Computed values

DFT (PBEsol) run on orthorhombic F2Sn, (001) face, t_film = 16.5 Å finished: ionization potential (IP) = 5.69 eV
SevenNet-0 (machine-learned potential) run on I3LiO8 (P-4) finished: volume = 15.8 A^3/atom
PBE+D3(BJ) run on B2 ClRb, (110) face, t_film = 11.0 Å finished: ionization potential (IP) = 5.47 eV
HSEsol run on Ba2OS (R-3m) finished: theoretical direct band gap = 3.072 eV
r2SCAN+rVV10 run on B2CS (R3m), neutral H_i, supercell size: 28 atoms finished: theoretical widest DOS gap near the Fermi level EF = 1.191 eV, theoretical highest occupied to lowest unoccupied eigenvalue gap = 0.000 eV
WC run on SiTi, (100)-oriented film, about 10 Å thick, with carbon in place of the outermost silicon finished: mean density of states in a window of roughly ±0.2 eV centred on EF = 0.443 states/eV per atom
DFT (PBE) run on NbO10Ta3 (Pm) finished: Hill shear modulus = 22.67 GPa, Hill Young's modulus EH = 49.60 GPa, ΔE_mix vs. Pbam Ta2O5 and Pbam Nb2O5 = 0.768 meV per atom
PET-OMAD-S (machine-learned potential) run on AlAsGaIn2Sb3 (Pm) finished: volume = 30.0 A^3/atom